ZrHfS [#156]
functional: r²SCAN
resistivity–mean free path product along the worst axis: 34.4 ×10⁻¹⁶ Ω m²

La2SbS [#164]
functional: r²SCAN+rVV10
resistivity–mean free path product along the worst axis: 69.0 ×10⁻¹⁶ Ω m²

GaPdSrGe2 [#119]
functional: r²SCAN
resistivity–mean free path product along the worst axis: 25.6 ×10⁻¹⁶ Ω m²

ScMg2Zn3 [P-3m1]
functional: r²SCAN
resistivity–mean free path product along the worst axis: 19.7 ×10⁻¹⁶ Ω m²

Sn2Al2SrBa2 [#71]
functional: r²SCAN
resistivity–mean free path product along the worst axis: 370 ×10⁻¹⁶ Ω m²

ordered YIn1.5Al1.5 [#47]
functional: r²SCAN
resistivity–mean free path product along the worst axis: 15.1 ×10⁻¹⁶ Ω m²

In2AuPt2 [#127]
functional: r²SCAN
resistivity–mean free path product along the worst axis: 14.0 ×10⁻¹⁶ Ω m²

Ti4MgS8 [#166]
functional: r²SCAN
resistivity–mean free path product along the worst axis: 112 ×10⁻¹⁶ Ω m²
spin polarization of the current: 18 %

GaTiNi2 [#194]
functional: r²SCAN
resistivity–mean free path product along the worst axis: 15.7 ×10⁻¹⁶ Ω m²

Fe5Cr2 [#139]
functional: r²SCAN
resistivity–mean free path product along the worst axis: 203 ×10⁻¹⁶ Ω m²

PtRhZr4 [#65]
functional: r²SCAN
resistivity–mean free path product along the worst axis: 13.2 ×10⁻¹⁶ Ω m²

SnZnTi [#65]
functional: r²SCAN
resistivity–mean free path product along the worst axis: 20.1 ×10⁻¹⁶ Ω m²

HfSc4N4 [#166]
functional: r²SCAN
resistivity–mean free path product along the worst axis: 55.7 ×10⁻¹⁶ Ω m²

SrAlP2O8 [#164]
functional: r²SCAN
resistivity–mean free path product along the worst axis: 55.9 ×10⁻¹⁶ Ω m²
spin polarization of the current: -97 %

Ni3IrGe2 [Pmc21]
functional: r²SCAN
resistivity–mean free path product along the worst axis: 55.1 ×10⁻¹⁶ Ω m²

Ag4Y3 [#139]
functional: r²SCAN
resistivity–mean free path product along the worst axis: 51.1 ×10⁻¹⁶ Ω m²

Au2Ni4Ge7 [#12]
functional: r²SCAN
resistivity–mean free path product along the worst axis: 39.1 ×10⁻¹⁶ Ω m²

Bi2Ba [#12]
functional: r²SCAN+rVV10
resistivity–mean free path product along the worst axis: 99.8 ×10⁻¹⁶ Ω m²

ordered Sr1.5Ca1.5Ga2 [#38]
functional: r²SCAN
resistivity–mean free path product along the worst axis: 36.6 ×10⁻¹⁶ Ω m²
spin polarization of the current: 9 %

ordered CuSe0.5S0.5 [#115]
functional: r²SCAN
resistivity–mean free path product along the worst axis: 11.9 ×10⁻¹⁶ Ω m²

Zn2Rh2Ge [#127]
functional: r²SCAN
resistivity–mean free path product along the worst axis: 19.7 ×10⁻¹⁶ Ω m²

Zr2InS4 [#10]
functional: r²SCAN+rVV10
resistivity–mean free path product along the worst axis: 110 ×10⁻¹⁶ Ω m²

In9Ag4Y11 [#65]
functional: r²SCAN
resistivity–mean free path product along the worst axis: 65.2 ×10⁻¹⁶ Ω m²

Ga3AgPt4Sr2 [#115]
functional: r²SCAN
resistivity–mean free path product along the worst axis: 18.9 ×10⁻¹⁶ Ω m²

Ru3NbTa2 [#51]
functional: r²SCAN
resistivity–mean free path product along the worst axis: 33.3 ×10⁻¹⁶ Ω m²

NbTi2As2 [#127]
functional: r²SCAN
resistivity–mean free path product along the worst axis: 20.8 ×10⁻¹⁶ Ω m²

Cu2CaSi [#194]
functional: r²SCAN
resistivity–mean free path product along the worst axis: 25.9 ×10⁻¹⁶ Ω m²

HoOsB4 [Pbam]
functional: r²SCAN
resistivity–mean free path product along the worst axis: 35.2 ×10⁻¹⁶ Ω m²

SnY6Se3S2 [#12]
functional: r²SCAN
resistivity–mean free path product along the worst axis: 40.0 ×10⁻¹⁶ Ω m²

Ga4CuIr3La2 [#115]
functional: r²SCAN
resistivity–mean free path product along the worst axis: 33.1 ×10⁻¹⁶ Ω m²

PtNiP [#31]
functional: r²SCAN
resistivity–mean free path product along the worst axis: 21.3 ×10⁻¹⁶ Ω m²

Zn6AuPt2 [#71]
functional: r²SCAN
resistivity–mean free path product along the worst axis: 15.1 ×10⁻¹⁶ Ω m²